Calculated properties

At the rev-vdW-DF2 level, SiH2OC(CH3)(CHC(CH3)(O)) adsorbed on Ni/Si-terminated NiSi(111) shows a O-Si bond length within the adsorbate of 1.69 Å and a longest Si-H bond length within the adsorbate of 1.51 Å.